| compound | symmetry | case | functional | volume [A^3/atom] |
|---|---|---|---|---|
| SrOs$_2$O$_6$ | P-31m, #162 | +0.5% (0001) biaxial strain | SevenNet-l3i5 (machine-learned potential) | 14.5 |
| Ag$_3$BiSe$_4$ | P-43m, #215 | - | GGA-PBEsol | 27.3 |
| YRu$_2$P$_2$ | I4/mmm, #139 | - | BEEF-vdW | 15.7 |
| Sc$_2$MoZn$_5$ | I4mm, #107 | - | r²SCAN | 16.3 |
| Y$_2$Cu$_2$Te | P-6m2, #187 | - | r²SCAN | 23.2 |
| Pb$_2$Si$_3$ | R-3m, #166 | - | PET-OMAD-S (machine-learned potential) | 27.4 |
| Cs$_2$SeI$_4$ | I4/mmm, #139 | -2.4% (001) biaxial strain | r2SCAN+D3(BJ) | 49.2 |
| LiLuSi$_2$O$_6$ | R-3, #148 | - | GGA-PBEsol | 10.3 |
| MgCeCo$_2$P$_2$ | P-3m1, #164 | - | BEEF-vdW | 15.2 |
| Hf$_3$TiPd$_2$ | P4mm, #99 | -1.6% (001) biaxial strain | MACE-MPA-0 (machine-learned potential) | 18.5 |
| ZrSn | Cmcm, #63 | - | HSE | 22.8 |
| NaLi$_2$BiI$_6$ | R3, #146 | -1.5% (0001) biaxial strain | AM05 | 35.3 |